Formula; Symmetry; System; Functional; Electronic DOS in a window of about ±0.2 eV centered on the Fermi energy [states/eV per atom]; Spin polarisation in the vicinity of the Fermi level [%]; Maximum site-projected spin moment [μB]; Energy relative to the unstrained structure [meV/atom]; Average in-plane normal stress (+ tensile, − compressive) [GPa]
intermetallic CoNiFeCu; Pmm2; +3% biaxial strain in (001), no Poisson relaxation; GGA-PBEsol; 0.843; -58.17; 2.620; 27.27; 12.56